Cs2TeO3 (cesium tellurite) (space group No. 150)
functional: r2SCAN+rVV10
volume: 26 Å³/atom

Ti-W-Al compound TiWAl6 (space group No. 123)
functional: DFT (r2SCAN)
volume: 15 Å³/atom

LiTeO2Cl (space group No. 11)
functional: r2SCAN+rVV10
volume: 17 Å³/atom

CdCr4Se8 (space group F-43m)
functional: DFT (r2SCAN)
volume: 22 Å³/atom

In8Se (indium selenide) (space group No. 139)
functional: DFT (r2SCAN)
volume: 26 Å³/atom

NbCo2B2 (niobium cobalt boride) (space group No. 11)
functional: DFT (r2SCAN)
volume: 10 Å³/atom

La2Mg16Ru (space group R3m)
functional: DFT (r2SCAN)
volume: 24 Å³/atom

Pd-Pt-In compound PdPt6In (space group No. 123)
functional: DFT (r2SCAN)
volume: 16 Å³/atom

Au5Zn3 (space group Immm)
functional: DFT (r2SCAN)
volume: 16 Å³/atom

Cs4PuF10 (cesium plutonium fluoride) (space group No. 12)
functional: r2SCAN+U
volume: 23 Å³/atom

SrPt3P (space group P4mm)
functional: DFT (r2SCAN)
volume: 18 Å³/atom

ScMg3Zr2 (space group C2/m)
functional: DFT (r2SCAN)
volume: 23 Å³/atom